When trigonal In6P3AsSb2 (space group P3m1) is calculated with r2SCAN+D3(BJ)-ATM+SOC, the ΔE_f is -0.3 eV/atom.